NdGeSi (Imma), -4.5% biaxial strain in the (001) plane by r2SCAN -> largest atomic spin magnetic moment 2.879 μ_B
FeCd2GeO5 (P4/nmm, No. 129) by r2SCAN -> largest atomic spin magnetic moment 3.700 μ_B